Task: estimate the HSE result for p-type transport in corundum-type Tm2S3.
Answer: maximum power factor divided by relaxation time at room temperature 12 ×10¹⁰ W/(m K² s), maximum power factor divided by relaxation time at 600 K 33 ×10¹⁰ W/(m K² s) and maximum power factor divided by relaxation time at 900 K 47 ×10¹⁰ W/(m K² s)

Task: estimate the r²SCAN result for SrMn2As2 (I4/mmm, #139) (absolute temperature 300 K).
Answer: lattice thermal conductivity along the a axis 4.0 W m-1 K-1, LTC along the b-axis 4.0 W m-1 K-1 and κL along c 1.8 W m-1 K-1

Q: What does r2SCAN+rVV10 give for C8H8Cl2CoN4 (I4_122, #98)?
A: The vibrational free energy at 50 K is 192 meV atom⁻¹, the vibrational free energy at 100 K is 190 meV atom⁻¹, the vibrational free energy at 200 K is 184 meV atom⁻¹, the vibrational free energy at 298 K is 173 meV atom⁻¹, the vibrational free energy at 600 K is 120 meV atom⁻¹ and the vibrational free energy at 1000 K is 10 meV atom⁻¹.

Task: estimate the r²SCAN result for BaMg2Si2O7 (C2/c, #15) (absolute temperature 600 K).
Answer: wavenumber below which modes carry 50% of the heat in a polycrystal with 100 nm grains 57 cm^-1 and wavenumber below which modes carry 90% of the heat in a polycrystal with 100 nm grains 411 cm^-1